{"compound": "NbScCa2O6", "space_group": "R-3", "system": "at the lattice parameters of Sr2ScNbO6", "method": "HSE06 hybrid DFT", "calculated E_gap [eV]": 4.81}
{"compound": "Bi2O2Se", "space_group": "I4/mmm", "method": "HSE06 hybrid DFT", "calculated min. direct gap [eV]": 2.186}